Calculated properties

Sr2MnO3(OH) (space group P21) by r2SCAN+U+rVV10 -> net spin moment 0.00 Bohr magnetons per atom
Mg3Ti4Mo2N9 (space group I41/a) by r2SCAN -> net spin moment 0.00 Bohr magnetons per atom
CuLuEuS$_3$ (space group Cmcm) by r2SCAN (remark: the magnetic order is undecided) -> net spin moment 1.17 Bohr magnetons per atom
Nb5GaSb2 (space group I4/mcm) by r2SCAN -> net spin moment 0.00 Bohr magnetons per atom
Os$_2$UTh (space group R$\bar{3}$m) by PBE -> net spin moment 0.00 Bohr magnetons per atom
AlHg$_2$CsF$_6$ (space group Imma) by r2SCAN -> net spin moment 0.00 Bohr magnetons per atom
FeAcO$_3$ (space group Imma) by r2SCAN+U -> net spin moment 0.00 Bohr magnetons per atom
Li4CuSeO6 (space group C2/m) by r2SCAN -> net spin moment 0.00 Bohr magnetons per atom
Re$_3$Se$_3$SBr (space group P$\bar{1}$) by r2SCAN+rVV10 -> net spin moment 0.00 Bohr magnetons per atom
CONCl (space group P2$_1$) by r2SCAN+D4 -> net spin moment 0.00 Bohr magnetons per atom
FeReB (space group Pnma) by r2SCAN -> net spin moment 0.00 Bohr magnetons per atom
Sr2CoO4 (space group I4/mmm) by r2SCAN -> net spin moment 0.29 Bohr magnetons per atom